Calculated properties

r2SCAN+U+rVV10 run on Cr3Ge2O7Cl3 (R3m, no. 160) finished: computed energy gap = 2.81 eV
HSEsol run on NaLi6Pb8Cl24 (C2, no. 5) finished: computed energy gap = 1.42 eV